HSE06 gives the (101) surface plane of MnRu₄V₅ [P4/mmm] (11.5 Å film) a work function φ of 3.83 eV.
r2SCAN+rVV10 gives a neutral Y vacancy (next to 5 Ga and 3 Zn) in Y3ZnGa2 [P-3m1] (36-atom cell) a mean density of states in a window of roughly ±0.4 eV centred on EF of 0.569 states/eV per atom.
r2SCAN gives Zn at the Co position (Zn_Co) in AsCoO₄ [Pnc2] (1 in 4) a lattice constant a of 4.776 Å, a b lattice parameter of 4.279 Å, a lattice constant c of 5.286 Å, an average of the 6 shortest interatomic distances from the doping site of 2.008 Å and a relative change in volume per atom of 2.510 %.
LDA predicts that the (110) surface plane of Cu₃NiPt [Imm2] (8.4 Å film) has a mean density of states in a window of roughly ±0.2 eV centred on EF of 0.775 states/eV per atom.